the reaction N(CH3)3* → CH3N(CH2)CH3* + H* on Al/Ru-terminated RuAl(110) by r²SCAN+rVV10//rev-vdW-DF2 (remark: not checked against measurements; the slab's lower magnetic state isn't used) => reaction energy for separately adsorbed reactants and products -0.40 eV
O-vacancy defect in an a-In-Hf-O film composition of In:Hf = 5:1 (atomic), E_F − E_CBM = 0, Δμ = 0 with respect to ½O2 by HISS (remark: a learned potential made the glass; not checked against measurements) => standard deviation of the site-dependent formation energy for the charge state q = +2 0.53 eV
Si (Fd-3m, No. 227), substitutional Ir on the Si site at the Lomer dislocation core, Burgers vector 1/2⟨110⟩, line along ⟨110⟩, glide plane (001), core structure: 5/7 ring, one defect per 15.4 Å of line by HSE06 on r²SCAN geometries (remark: the same calculation in r2SCAN missed its lab check; may be much too strong, as the cell's other dislocations add to the shear; the crystal between the cell's cores is strongly sheared) => dislocation binding energy with the Fermi level at the middle of the band gap, positive if attractive, defect charge +1 in the bulk and -1 at the dislocation core 0.82 eV, segregation energy to the dislocation for charge state +1, sign chosen so that positive means attraction 0.35 eV, segregation energy to the dislocation for charge state 0, sign chosen so that positive means attraction 0.61 eV, segregation energy to the dislocation for charge state -1, sign chosen so that positive means attraction 1.20 eV
a shorted capacitor of polar (Pca21) Hf0.5Zr0.5O2 (001) between W(110) electrodes, 8 cation planes thick, ordered alloy, bcc W strained to fit the film, abrupt single-domain model, polarization counted from cubic fluorite, polarized from bottom to top, with one added O atom between cation planes 7 and 8 from the bottom, one per 79 Å², neutral cell by PBEsol with a finer k-mesh on r²SCAN+rVV10 geometries (remark: not checked against measurements) => formation energy of the inserted oxygen atom relative to O2 at 0 K, uncorrected -2.40 eV
ordered In0.25Al0.75As (P-43m, No. 215), Rh_Al, chemically ordered alloy by r²SCAN with HSE06 band edges => highest stable charge state 2 e, lowest stable charge state -2 e
V_O + N near the interface of a-SiO2 on a-InGaZnO4 (model 2), a-InGaZnO4 side of interface 2, d = 1.3 Å by HISS (remark: one site in one model; shallow levels aren't counted; the defect moves or rebonds away from this site; includes a wider rearrangement of the stack; a more oxidized form may be more stable) => preferred charge state for a Fermi level at the valence band top of amorphous InGaZnO4 5 e
reaction Co(iPr-amd)2* → Co(iPr-amd)* + iPr-amd* on Si-terminated CoSi2(111) precovered with 6.1 Co per nm², 1.49 nm² cell, iPr-amd: N,N'-diisopropylacetamidinate by optB88-vdW//rev-vdW-DF2 (remark: the same calculation in rev-vdW-DF2 missed its lab check on clean surfaces' barriers; the program warned about an electronic state; DFT didn't follow the whole path) => E_a from the adsorbed reactant 0.50 eV
amorphous In-Ga-Zn-O (In:Ga:Zn = 1:3:2), O atom (neighbours Ga at 1.81 Å (which has 5 O), Zn at 1.87 Å (5 O), Zn at 2.01 Å (4 O); 3.03 Å from the defect) at an O vacancy holding one H (charge +1; as H on metal; the missing O was bonded to 3 Ga; nearest metals Ga at 1.8 Å, Ga at 1.8 Å, Ga at 3.3 Å, Ga at 3.4 Å and Ga at 3.4 Å) by r²SCAN ΔSCF (remark: not checked against measurements; a learned potential made the glass; without the cell's charged background, about 0.2 eV higher per unit of positive charge) => O 1s core-level binding energy shift relative to the O average in the defect-free film -0.88 eV
WC (P-6m2, No. 187), vacancy-assisted Sb migration, C sublattice, paired with V_C, rich limits at the elemental references or the onset of spontaneous vacancy formation, other compounds not considered by PBEsol on r²SCAN geometries (remark: the same calculation in r2SCAN missed its lab check; diffusion in real samples may be far faster) => Q with thermal equilibrium vacancies (W-rich limit) 5.92 eV, Q with thermal equilibrium vacancies (C-rich limit) 6.41 eV
amorphous HfO2 with 6.7 F per nm², surface F atom (bonded to Hf; 1.8 Å below the adsorbate-free surface's top heavy atom) beside intact adsorbed ZnEt2, coverage 0.84 per nm² by HSE06 ΔSCF on r²SCAN+rVV10 geometries (remark: its lab check passed, but had no case like this; one small patch, and a learned potential made the glass; the surface is metastable, as it has a lower form; a bond of the surface opens) => binding energy E_b of the fluorine 1s level with respect to the vacuum level of the surface without adsorbates (calibrated to one measured line) 690.20 eV
AlSc (Pm-3m, No. 221), V_Al^{0}, Δμ_i ≤ 0 and vacancy E_f ≥ 0 as the only bounds on the rich limits, no limits from other compounds by optB86b-vdW on r²SCAN geometries (remark: not checked against measurements) => defect formation energy (Sc-rich) 0.49 eV, defect formation energy (Al-rich) 1.44 eV
(110)-stacked superlattice of perovskite-structured BaTiO3 and BaSnO3, 1/1 cation-layer repeat, stress σ = 0, SG P4mm, axes a_pc ≤ b_pc by r²SCAN+rVV10 (remark: this method missed its lab check) => a-axis soft-mode frequency 103 cm-1, soft-mode frequency ω_s in the b direction 103 cm-1, frequency of the c-polarised soft phonon 146 cm-1, soft-mode fraction of the ionic dielectric constant along a 0.19, soft-mode fraction of the ionic dielectric tensor component ε_ion,bb 0.19, soft-mode fraction of the ionic dielectric constant along c 0.28